Computed values

DFT-PBEsol run on tetragonal AgGaSe2 (space group P-4m2) finished: total energy with respect to the I-42d structure = 32.76 meV atom⁻¹
LDA (VWN) run on tetragonal AgAlSe2 (space group P4_2/m) (remark: doubtful: it includes the strain energy of another functional's geometry) finished: total energy with respect to the I-42d structure = 109.9 meV atom⁻¹